When a GeSiO₄(110) slab (space group C222₁) (d_slab = 15.2 Å) is calculated with GGA-PBE, the ⟨dNN⟩ is 1.664 Å, the z_max − z_min of the slab's atomic positions is 14.05 Å and the smallest interatomic separation is 1.621 Å.
When a Zn₅Se₃Te₂(100) slab (space group Imm2) (d_slab = 4.1 Å) is calculated with HSE06@PBE, the calculated min. direct gap is 3.320 eV.
We ran GGA-PBEsol on Sn₂SiGeO₈ (space group Immm) and found that its cell length a is 6.019 Å, its cell length b is 6.367 Å, its c is 6.491 Å, its density is 6.224 g/cm^3, its ⟨dNN⟩ is 1.863 Å and its average distance d_avg from Sn to the 6 nearest atoms is 2.045 Å.
When Nb2Se3SBr4 (space group Cm) is calculated with PBE+D3(BJ), the density is 5.199 g/cm^3, the ⟨dNN⟩ is 2.491 Å, the cell length a is 6.594 Å, the cell length b is 11.61 Å, the c is 6.908 Å and the lattice angle β of the conventional cell is 110.7 °.